DFT results

Task: estimate the r2SCAN+rVV10 result for a 2-atom Nb cluster on H-terminated Ru(0001), H in fcc sites at full monolayer coverage (remark: this method missed its lab check; reactions weren't searched for, so a lower one may exist).
Answer: relative energy of the surface-bond-cleaving geometry versus the lowest-lying intact geometry -2.08 eV

Task: estimate the r2SCAN+rVV10 result for adsorbed Mn cluster of size n = 6 on Al(111) (remark: this method missed its lab check; reactions weren't searched for, so a lower one may exist).
Answer: relative energy of the surface-bond-cleaving geometry versus the lowest-lying intact geometry -1.83 eV

Task: estimate the r2SCAN+rVV10 result for a 2-atom rhenium nucleus on the surface of monolayer WS2 (remark: this method missed its lab check; reactions weren't searched for, so a lower one may exist).
Answer: relative energy of the surface-bond-cleaving geometry versus the lowest-lying intact geometry -2.89 eV

Q: What does r2SCAN+rVV10 give for a 5-atom Mn cluster on β-Si3N4(10-10) with 4.5 NH2 and 4.5 NH per nm² (remark: this method missed its lab check; reactions weren't searched for, so a lower one may exist)?
A: The relative energy of the surface-bond-cleaving geometry versus the lowest-lying intact geometry is 0.17 eV.

Task: estimate the r2SCAN+rVV10 result for a 3-atom manganese cluster adsorbed on the α-cristobalite SiO2(101) surface bearing 2.4 trimethylsiloxy and 2.4 OH groups per nm² (remark: this method missed its lab check; reactions weren't searched for, so a lower one may exist).
Answer: relative energy of the surface-bond-cleaving geometry versus the lowest-lying intact geometry -3.76 eV

Task: estimate the r2SCAN+rVV10 result for Nb_3 on α-Al2O3(0001) with 15.3 μ-OH per nm² (hydroxylated surface) (remark: this method missed its lab check; reactions weren't searched for, so a lower one may exist).
Answer: relative energy of the surface-bond-cleaving geometry versus the lowest-lying intact geometry -2.21 eV